[DFT-HSE06] Hf2W6Be6SiC12 in C2/m, monoclinic: calculated density = 11.40 g/cm3, decomposition energy ΔE_d (compound minus competing phases) = 126 meV/atom
[DFT-r2SCAN] Fe5SiB2 in I4/mcm, tetragonal: ΔH_f = -0.27 eV/atom
[DFT-HSE06] TbInF4 (terbium indium fluoride) in P3m1, trigonal (remark: 4f levels left out): calculated band gap = 3.50 eV
[DFT-r2SCAN] intermetallic SrAuIn4 in Cmcm, orthorhombic, (112) surface: E_vac − E_F = 3.82 eV
[DFT-r2SCAN] Al2TiO5 (aluminum titanate) in Pnma, orthorhombic: ε(0) = 25.8
[DFT-HSE06] DyGaO3 (dysprosium orthogallate) in R3m, rhombohedral (remark: 4f levels left out): calculated smallest direct gap = 4.67 eV, calculated SOC-corrected band gap = 4.53 eV
[DFT-r2SCAN] La4TiNb4O15 (lanthanum titanium niobium oxide) in R-3c, rhombohedral: magnetization M = 0.09 Bohr magnetons per atom
[DFT-r2SCAN] ZnSc8Hf4Zr2N15 in I4/m, (310) surface: E_vac − E_F = 2.09 eV
[DFT-r2SCAN] CsCuPTeSe2 in P21/c: calculated density = 4.58 g/cm3, decomposition energy ΔE_d (compound minus competing phases) = 16 meV/atom, energy of cohesion = 3.12 eV/atom
[DFT-HSE06] Au3NbTe4 (gold niobium telluride) in P2/m, monoclinic: calculated band gap = 0.00 eV
[r2SCAN+D4] Hf2Zr2AsN4Br2 in R-3m, rhombohedral: magnetization M = 0.00 Bohr magnetons per atom
[r2SCAN, Reuss's bound at 300 K] Ca3ZnAl6O13 (calcium zinc aluminum oxide) in R3m, rhombohedral: bulk modulus in the Reuss approximation at T = 300 K from the r2SCAN meta-GGA = 102.0 GPa